Simulation summary

crystal  symmetry  method  remark  mixing energy relative to MoAlSb and MoGaSb in the I4mm structure [meV atom⁻¹]
Al2 Ga1 Mo3 Sb3  Fmm2  LDA  doubtful: it includes the strain energy of another functional's geometry  1.604